First-principles data

Ag2SiS3 (space group Cmc21) by GGA-PBEsol -> static k value 10.0
AlGa2PO7 (space group Cm) by GGA-PBEsol -> static k value 8.8
LiAgGa2Se4 (space group I-42m), at the lattice parameters of LiAgGa2S4 by r²SCAN -> static k value 9.0
SiC2N4 (space group Pn-3m), external pressure of 1 GPa by r²SCAN -> static k value 4.5
Sc2Se2Te (space group Immm) by GGA-PBEsol (remark: doubtful) -> static k value 24.5
K2YSbTe4 (space group P2/m) by GGA-PBEsol -> static k value 22.5
Cs4ZnP2 (space group R-3m) by GGA-PBEsol (remark: doubtful) -> static k value 9.5
B3Sb2P (space group Cmc21) by r2SCAN+D3(BJ) (remark: doubtful) -> static k value 10.9
Na2SnGeCl6 (space group R3), -1% uniaxial strain along [1-100] by r²SCAN -> static k value 5.3
GaPSSe3 (space group P1) by GGA-PBEsol -> static k value 10.7
chalcopyrite MgSiP2 (space group I-42d) by r2SCAN+D3(BJ)-ATM -> static k value 10.0
BaAl2Se2Te2 (space group Cccm), -2% uniaxial deformation along [100] by GGA-PBEsol -> static k value 10.3
Zn3SSeTe (space group Cm) by GGA-PBEsol (remark: doubtful) -> static k value 10.6
Zn3TeS2 (space group I212121) by GGA-PBEsol (remark: doubtful) -> static k value 18.4
KBO2 (space group I-42d) by GGA-PBEsol -> static k value 10.7
Mg2ZnCdTe4 (space group Pm), (001) biaxial strain, ε = -2.4% by r²SCAN -> static k value 8.6